When In2Te2S (No. 160) (temperature: 300) is calculated with Boltzmann equation in r²SCAN+rVV10, the mean phonon Γ/ω at 300 K (r2SCAN BTE) is 9.00 %.